DFT results

Task: estimate the optB88-vdW//rev-vdW-DF2 result for the splitting of surface-bound CH3CH2C into surface-bound CH3CHC and one hydrogen adatom on the silicon/titanium-terminated (131) face of C54 TiSi2 (a-axis shortest, c-axis longest) (remark: the same calculation in rev-vdW-DF2 missed its lab check).
Answer: activation barrier relative to the adsorbed reactant 0.69 eV

Q: What does rev-vdW-DF2//r²SCAN+rVV10 give for the reaction HF(g) → HF(surface, split or whole) on β-Si3N4(0001) with 6.0 NH2 and 6.0 NH per nm², after adsorbing 1.3 HF per nm² (1.50 nm² cell) (remark: not checked against measurements)?
A: The average reaction energy from zero to this coverage is -1.26 eV.

Task: estimate the r2SCAN result for an O atom (bonded to 4 In at 2.10 to 2.42 Å) in amorphous In-Zn oxide (In:Zn = 5:1) (defect-free, quenched sample 5) (remark: such values missed their lab check; a learned potential made the glass).
Answer: ¹⁷O C_Q 2.48 MHz and asymmetry parameter η of the electric field gradient tensor 0.56

Task: estimate the LAK on r²SCAN geometries result for an H on metal at interstitial H (charge -1) in a-In–Ga–Zn–O with cation ratio In:Ga:Zn = 4:2:3 (remark: such values missed their lab check, which had only other elements; a learned potential made the glass; some sites include a lasting rearrangement of the glass; most sites probably have a lower form).
Answer: mean abs(C_Q) for ²H over 24 sites 0.058 MHz, smallest absolute ²H quadrupole coupling constant C_Q among 24 sites 0.035 MHz, upper end of the range of ²H C_Q magnitudes at 24 sites 0.076 MHz, 1σ spread in the magnitude of C_Q(²H) across 24 sites 0.012 MHz and average of abs(C_Q) for hydrogen-2 over the 6 sites where it is bound to 1 In and 1 Zn 0.067 MHz